First-principles data

crystal	space group	system	theory	remark	result	lab value
PtZrTiS₆	-	2D sheet, using the HfZrTiS₆ cell parameters	DFT (PBEsol)	-	CBM effective mass 1.06 m₀	-
Mg₂Cu₂SiGeO₈	Imm2	+2.4% (100) biaxial strain	MACE-MPA-0 (machine-learned potential)	-	E_strained − E_unstrained 11.11 meV per atom; direction-averaged in-plane stress σ_ip (positive for tension) 7.113 GPa	-
HfPtGe₂	Pmn2₁	-2% (001) biaxial strain	DFT (r2SCAN)	-	density of states N(E) averaged over approximately E_F ± 0.2 eV 0.344 states/eV per atom; E_strained − E_unstrained 9.244 meV per atom; direction-averaged in-plane stress σ_ip (positive for tension) -4.274 GPa	-
InBN₂	P3m1	-	WC	-	calculated E_g^dir 0.804 eV	-
D022 TaAl₃	-	-	AM05	-	density of states N(E) averaged over approximately E_F ± 0.2 eV 0.159 states/eV per atom; mean magnitude of the group velocity on the Fermi surface 3.519 10⁵ m/s	-
CuSe	F-43m	using the CuS cell parameters	PET-MAD-S 1.6 (machine-learned potential)	-	bulk modulus B_0 167 GPa	-
Ga₂SbCl	R-3m	-	DFT (r2SCAN)	-	density of states N(E) averaged over approximately E_F ± 0.2 eV 0.409 states/eV per atom; mean magnitude of the group velocity on the Fermi surface 6.033 10⁵ m/s	-
MgZn₃O₄	Pm	+0.75% (010) biaxial strain	DFT (r2SCAN)	-	a 5.614 Å; b-axis lattice constant 3.208 Å; c lattice constant 10.78 Å; D_calc 4.945 g cm⁻³; mean nearest-neighbour (NN) spacing 1.974 Å; shortest Mg–neighbor distance in the first coordination shell 1.961 Å	-
MnS	Cmc21	-0.5% uniaxial strain along [001]	vdW-DF-cx	-	highest spin moment of any atom 4.077 Bohr magnetons	unstrained MnS (α, Fm-3m): ordered moment 5 μB (for Mn, 4.2 K)
CuSn₃O₄	P4mm	+3% (001) biaxial strain	rev-vdW-DF2	-	atomic volume 17 Å³/atom	-
Hf₂ZrTi₂N₅	R3m	-	PET-OMat-S (machine-learned potential)	without LO-TO splitting	highest optical phonon frequency at Γ 542 1/cm	-
ZnAl₂S₄	-	2D sheet	HSE06@PBE	-	valence band maximum below the vacuum level 5.8 eV	-
Pb₂HfTiO₆	P4mm	-	rSCAN	-	atomic volume 13 Å³/atom	-
CdCoO3	Pm-3m	-	LDA+U	doubtful: it includes the strain energy of another functional's geometry	total energy with respect to the P4/mmm structure 25.71 meV per atom	-
In₃GaTe₄	P3m1	-1% (0001) biaxial strain	PET-OMAD-S+D3(BJ) (machine-learned potential)	-	atomic volume 31 Å³/atom	-
FeNbSe4	P-6m2	+1.5% uniaxial strain along [11-20], other dimensions held	DFT (LDA)	-	density of states N(E) averaged over approximately E_F ± 0.2 eV 0.731 states/eV per atom; degree of spin polarisation around E_F -17.44 %; highest spin moment of any atom 1.509 Bohr magnetons	-
B₄AsN₃	P-43m	-	DFT (PBEsol)	-	direction-averaged hole mass m_h (harmonic mean) 0.378 m₀	-
MoReSe₄	P-6m2	-	DFT (LDA)	-	magnetic moment 0.0 μB per atom	-
Ba2NaReO6	Fm-3m	-	vdW-DF-C09	-	calculated E_g^dir 1.939 eV	-
ZrSi2O6	C222	-	DFT (PBE)	doubtful	direction-averaged hole mass m_h (harmonic mean) 2.026 m₀	-
Hg₃As₂	Pn-3m	-	PET-MAD-S 1.6 (machine-learned potential)	-	minimum optical phonon frequency ω_min at the Γ point (imaginary modes negative) -49.21 1/cm	-
CoPd	P-6m2	-	DFT (PBE)	-	atomic volume 13 Å³/atom	-
LaAgV₂O₆	P4/mmm	pressurized to 8 GPa	DFT (PBE)	doubtful	magnetic moment 0.2 μB per atom	-
SiWO₅	I4mm	pressurized to 1.5 GPa	DFT (PBE)	doubtful	direction-averaged hole mass m_h (harmonic mean) 1.389 m₀	-